At the r2SCAN level, a P antisite on the In site paired with a P antisite on the In site in zinc blende InP (space group F-43m) (charge +2, Cs symmetry, local vibrational mode: the 10th highest of 12 found about its light atoms, in a phonon gap) (remark: the defect has a further local mode, which wasn't calculated; further local modes may be missing; may depend on the cell's size and k-points) shows a squared mass-weighted eigenvector weight on the defect's P having the shorter P-P nearest-neighbor distance of 0.17, a fractional contribution to the mode's kinetic energy from one P neighbor 2.28 Å from the defect P (top contributor of 2 such neighbors) of 0.12, a fractional contribution to the mode's kinetic energy from one P neighbor 2.25 Å from the defect P (top contributor of 2 such neighbors) of 0.07, a kinetic-energy weight of the mode on the defect P more distant from its closest P of 0.06, an E_kin(atom)/E_kin(mode) for one P at 2.23 Å from the defect P of 0.06 and a kinetic energy distribution (KED) fraction of the mode for P at 2.25 Å from the defect P (lower-share atom of 2) of 0.04.